Calculated properties

Rb6Mo2O9 [No. 225] / r2SCAN meta-GGA / volume: 23.3 Å³/atom
3R-WS2, neutral vacancy on the S sublattice (V(S)), S-rich chemical potentials / r²SCAN+D4 / formation energy: 3.19 eV
BaCu2Si2 [I4/mmm], (103) surface / r2SCAN meta-GGA / work function: 2.57 eV
SrNb6O16 [No. 38] / r²SCAN+rVV10 / volume: 12.8 Å³/atom
Ba2BiAlS5 [No. 62], (100) surface / r²SCAN+rVV10 / surface energy: 0.53 J/m2
ScGa2 [Imma] / r2SCAN meta-GGA / net magnetic moment: 0.00 μB/atom
TiGa2Al2 [No. 139] / r2SCAN meta-GGA / net magnetic moment: 0.00 μB/atom
Na8SnGe7O12 [R3] / r2SCAN meta-GGA / binding energy of a hydrogen-like acceptor: 21.2 meV / orbital radius of a hydrogen-like acceptor: 26.9 Å / binding energy of a hydrogen-like donor: 68.3 meV / orbital radius of a hydrogen-like donor: 8.1 Å / static permittivity that screens a point charge: 12.6